At the r2SCAN+rVV10 level, a short-circuited metal/ferroelectric/metal stack of wurtzite Al0.67Sc0.33N (0001) on Pt(111), topped by Au(111) (8 cation planes thick, ordered alloy with zigzag chains of the rarer cation, fcc Pt and fcc Au strained to fit the film, abrupt single-domain model, polarized toward the top interface) (remark: the same calculation in HSE06 missed its lab check) shows an electron injection barrier at the electrode from which the polarization points away of 1.76 eV, an n-type SBH (polarization into the interface) of 1.45 eV, a hole SBH at the interface on the tail side of the polarization vector of 1.41 eV and a hole injection barrier at the electrode to which the polarization points of 1.73 eV.